First-principles data

Task: estimate the PET-OMat-S (machine-learned potential) result for Ti₂ZrTaSi₄ (space group Pm, #6).
Answer: compression modulus 155 GPa

Task: estimate the DFT-LDA result for MgGeN₂ (space group R3m, #160).
Answer: compression modulus 149 GPa

Task: estimate the DFT (PBEsol) result for AgAuTe (space group Cmcm, #63).
Answer: compression modulus 42 GPa

Task: estimate the DFT (PBEsol) result for LiBiO₃ (space group R3̄c, #167) (with the lattice vectors of LiNbO₃).
Answer: compression modulus 198 GPa

Q: What does DFT (PBEsol) give for InScO₃ (space group P6₃/mmc, #194)?
A: The compression modulus is 165 GPa.

Task: estimate the PET-OMat-S (machine-learned potential) result for Hf₂VC₃ (space group I4/mmm, #139).
Answer: compression modulus 241 GPa

Q: What does DFT (PBEsol) give for B2 RhAl?
A: The compression modulus is 213 GPa.

Task: estimate the PET-OMat-S+D3(BJ) (machine-learned potential) result for Y₃Sc₄N₇ (space group C2/m, #12).
Answer: compression modulus 179 GPa